First-principles data

Compound; Symmetry; Theory; DOS within ~0.4 eV of EF [states/eV per atom]; Spin polarization around the Fermi energy [%]; Maximum local spin moment [μB]; Energy relative to the F-43m ordering [meV atom⁻¹]
MnPtAgPb; P-43m, #215; PBEsol; 0.443; -21.25; 3.944; 13.75